Formula; Symmetry; observed; Method; Superconducting Tc within the isotropic approximation to Eliashberg theory [K]
intermetallic Sc2TcIn; P4/mmm; -; isotropic Eliashberg theory in PBEsol; 3.6
Heusler Ru2TiGa; -; -; isotropic Eliashberg theory in PBEsol; 1.1
strontium aluminum silicide (SrAlSi); P-6m2; SrAlSi (phase not stated): superconducting temperature = 5.1 K; isotropic Eliashberg theory in PBEsol; 4.5
intermetallic Cu2ZrGa; Fm-3m; -; isotropic Eliashberg theory in PBEsol; 0.6